LiHfIrSn (F-43m) / AM05 / volume 16.2 Å³/atom